Calculated properties

Compound & Case & Theory & Remark & ⁶⁷Zn NMR quadrupolar coupling parameter C_Q [MHz] & Quadrupole asymmetry parameter η \\
\hline
low-density non-crystalline InGaZnO4 (mass density 4.75 g/cm³) & Zn atom (bonded to 4 O; 3.42 Å from the defect) at interstitial H (charge +1; as a hydroxyl; nearest metals Ga at 2.6 Å, In at 2.8 Å, Ga at 2.9 Å, Zn at 3.0 Å and Zn at 3.4 Å) & r2SCAN meta-GGA & such values missed their lab check; a learned potential made the glass; the sign means little, as η is near 1 & 7.6 & 0.90 \\